At the DFT-LDA level, monoclinic Ca4 La1 Y3 Zn4 (Cm) (remark: doubtful: it includes the strain energy of another functional's geometry) shows a ΔH_mix relative to CaLaZn (I4mm) and CaYZn (I4mm) of 6.385 meV per atom.